film of bcc Nb(110) on rhombohedral CuGaO2(01-12); r²SCAN+rVV10; smallest cross-interface atomic separation 2.04 Å; interface dipole Δ 0.35 eV
Fm-3m Co(110) on Fm-3m HfO2(110); r²SCAN+rVV10; smallest cross-interface atomic separation 1.94 Å; interface dipole Δ 1.52 eV